Simulation summary

We ran r2SCAN on monoclinic ScGdRb₂O₄ [P2/c, monoclinic] and found that its modulus of rigidity (G) is 54 GPa and its modulus of elasticity in tension is 136 GPa.
We ran r2SCAN on monoclinic Al₈AgY₂₃O₄₈ [Pm, monoclinic] and found that its modulus of rigidity (G) is 66 GPa and its modulus of elasticity in tension is 171 GPa.
When triclinic AlCsAs₂Se₅ [P1, triclinic] is calculated with r2SCAN, the modulus of rigidity (G) is 7 GPa and the modulus of elasticity in tension is 18 GPa.
We ran r2SCAN+U on orthorhombic VCoZnO₄ [Imma, orthorhombic] and found that its modulus of rigidity (G) is 65 GPa and its modulus of elasticity in tension is 173 GPa.
We ran r2SCAN on BeCoRhO4 [P4122] and found that its modulus of rigidity (G) is 120 GPa and its modulus of elasticity in tension is 307 GPa.
When orthorhombic Sc₂SiO₅ [Pnnm, orthorhombic] is calculated with r2SCAN, the modulus of rigidity (G) is 57 GPa and the modulus of elasticity in tension is 148 GPa.
We ran r2SCAN on monoclinic SnHf₇O₁₅ [P2₁, monoclinic] and found that its modulus of rigidity (G) is 81 GPa and its modulus of elasticity in tension is 207 GPa.
When In2Mo5O10 [P-1] is calculated with r2SCAN, the modulus of rigidity (G) is 74 GPa and the modulus of elasticity in tension is 194 GPa.
We ran r2SCAN on triclinic Ba₇Sr₆HgO₂₈ [P1, triclinic] and found that its modulus of rigidity (G) is 36 GPa and its modulus of elasticity in tension is 93 GPa.
We ran r2SCAN on orthorhombic GaAuPtSi [Pmn2₁, orthorhombic] and found that its modulus of rigidity (G) is 41 GPa and its modulus of elasticity in tension is 112 GPa.
We ran r2SCAN on trigonal Ti₄Pt₂N₃ [P-3m1, trigonal] and found that its modulus of rigidity (G) is 113 GPa and its modulus of elasticity in tension is 294 GPa.
When rhombohedral Bi₄O₉ [R-3m, rhombohedral] is calculated with r2SCAN, the modulus of rigidity (G) is 36 GPa and the modulus of elasticity in tension is 95 GPa.
When BaMgAl [P4/nmm] is calculated with r2SCAN, the modulus of rigidity (G) is 17 GPa and the modulus of elasticity in tension is 41 GPa.
We ran r2SCAN on Ni2CuAl3 [Cmmm] and found that its modulus of rigidity (G) is 77 GPa and its modulus of elasticity in tension is 200 GPa.
We ran r2SCAN+rVV10 on monoclinic Au₃AgPt₄Ni₂ [C2/m, monoclinic] and found that its modulus of rigidity (G) is 56 GPa and its modulus of elasticity in tension is 153 GPa.
When hexagonal W₂Ti₃C₄N [P6₃mc, hexagonal] is calculated with r2SCAN, the modulus of rigidity (G) is 227 GPa and the modulus of elasticity in tension is 551 GPa.